1. Sc6S5 [No. 12], (110) surface plane, 10.3 Å slab: r2SCAN+D3(BJ) density of states within about 0.2 eV of the Fermi level 0.624 states/eV per atom
2. NbRh [No. 10], (001) surface plane, 18.0 Å slab: HSE03 density of states within about 0.2 eV of the Fermi level 0.826 states/eV per atom
3. TaNb2Ge2 [No. 127]: WC density of states within about 0.2 eV of the Fermi level 0.587 states/eV per atom
4. CoNi3 [No. 44], (100) surface plane, 7.3 Å slab: DFT-LDA density of states within about 0.2 eV of the Fermi level 1.523 states/eV per atom, spin polarisation near the Fermi level -84.86 %, largest spin moment on one atom 1.927 μB
5. TiPt [No. 123]: SCAN+rVV10 density of states within about 0.2 eV of the Fermi level 0.973 states/eV per atom, mean Fermi velocity 4.077 10⁵ m/s
6. trinickel boride (Ni3B) [No. 82], (100) surface plane, 8.3 Å slab: SOGGA density of states within about 0.2 eV of the Fermi level 0.879 states/eV per atom
7. BaCu2Al, slab cut parallel to the (11-20) plane, ~13 Å thick, indexed on the ordered crystal's axes, outermost Ba replaced by Ca: WC (remark: doubtful) density of states within about 0.2 eV of the Fermi level 0.716 states/eV per atom
8. PdAgSn4 [No. 123]: r2SCAN meta-GGA density of states within about 0.2 eV of the Fermi level 0.371 states/eV per atom
9. TiPd [No. 123], (110) surface plane, 9.9 Å slab: SCAN+rVV10 density of states within about 0.2 eV of the Fermi level 1.453 states/eV per atom
10. Ba2ZnIn [No. 225], (110) surface plane, 11.6 Å slab: DFT (PBEsol) density of states within about 0.2 eV of the Fermi level 0.873 states/eV per atom
11. W3RuIr2 [No. 123], (101) surface plane, 10.7 Å slab: r2SCAN+SOC density of states within about 0.2 eV of the Fermi level 0.824 states/eV per atom
12. TiNb2Ge2 [No. 127]: DFT (PBEsol) density of states within about 0.2 eV of the Fermi level 0.346 states/eV per atom
13. indium(I) selenide (In2Se) [No. 63], (001) surface plane, 9.0 Å slab: SOGGA density of states within about 0.2 eV of the Fermi level 0.361 states/eV per atom
14. ScNbSi [No. 129], (100) surface plane, 3.8 Å slab: r2SCAN+rVV10 density of states within about 0.2 eV of the Fermi level 1.037 states/eV per atom
15. CuZn2Al, (100) film, about 9 Å thick (on the ordered crystal's own axes), with Au for the outermost Al: DFT (PBEsol) (remark: doubtful) density of states within about 0.2 eV of the Fermi level 0.275 states/eV per atom
16. W6Mo [No. 139]: DFT (PBEsol) density of states within about 0.2 eV of the Fermi level 0.501 states/eV per atom
17. Pt5Ag [No. 123], (110) surface plane, 9.8 Å slab: MS-PBEl density of states within about 0.2 eV of the Fermi level 1.460 states/eV per atom
18. ZrAgZn2 [Fm-3m], (110) surface, 11.3 Å film: TM density of states within about 0.2 eV of the Fermi level 0.567 states/eV per atom
19. Hf4GaSnN2 [No. 187], (11-20) surface plane, 4.8 Å slab: DFT (PBEsol) density of states within about 0.2 eV of the Fermi level 0.619 states/eV per atom
20. Ag4Al5 [No. 2], (100) surface plane, 4.0 Å slab: DFT (PBEsol) density of states within about 0.2 eV of the Fermi level 0.505 states/eV per atom
21. NiCu3 [I4/mmm], (100) surface, 5.3 Å film: DFT (PBEsol) density of states within about 0.2 eV of the Fermi level 0.716 states/eV per atom
22. RuCuGa2 [P4/mmm]: DFT (PBEsol) density of states within about 0.2 eV of the Fermi level 0.308 states/eV per atom, mean Fermi velocity 6.368 10⁵ m/s, shear modulus (Hill average) 63.08 GPa, Young's modulus (Hill average) 168.3 GPa, elastic constant C11 229.3 GPa, elastic constant C12 143.3 GPa
23. MgSc2B6 [No. 191]: WC density of states within about 0.2 eV of the Fermi level 0.241 states/eV per atom
24. PtTa2S4Se2 [No. 12]: DFT-LDA density of states within about 0.2 eV of the Fermi level 0.170 states/eV per atom
25. Nb2CSi [No. 194], (11-20) surface plane, 4.8 Å slab: r2SCAN+D3(BJ)+SOC density of states within about 0.2 eV of the Fermi level 0.354 states/eV per atom
26. TaNbVW [F-43m], (110) surface, 9.0 Å film: HSE06 hybrid DFT density of states within about 0.2 eV of the Fermi level 0.854 states/eV per atom
27. MgRuO4 [No. 14], (001) surface plane, 10.0 Å slab: DFT-LDA density of states within about 0.2 eV of the Fermi level 0.807 states/eV per atom
28. Sc2Cu2Sn [No. 65], (110) surface plane, 15.8 Å slab: r2SCAN meta-GGA density of states within about 0.2 eV of the Fermi level 0.731 states/eV per atom
29. La2Pd6Al [No. 164]: DFT (PBEsol) density of states within about 0.2 eV of the Fermi level 0.270 states/eV per atom, shear modulus (Hill average) 42.36 GPa, Young's modulus (Hill average) 114.0 GPa, elastic constant C11 205.1 GPa, elastic constant C12 89.45 GPa, elastic constant C13 90.31 GPa
30. CoNi2Cu [P4/mmm], (110) surface, 7.0 Å film: HSE06 hybrid DFT (remark: doubtful: the cells may be in different spin or electronic states, so their differences needn't come from the stated change) density of states within about 0.2 eV of the Fermi level 0.182 states/eV per atom, spin polarisation near the Fermi level -3.77 %, largest spin moment on one atom 1.965 μB
31. LaRhSn2 [Cmcm]: rev-vdW-DF2 density of states within about 0.2 eV of the Fermi level 0.469 states/eV per atom
32. TaPtZn2 [No. 99]: HSE06 hybrid DFT density of states within about 0.2 eV of the Fermi level 0.214 states/eV per atom, mean Fermi velocity 7.589 10⁵ m/s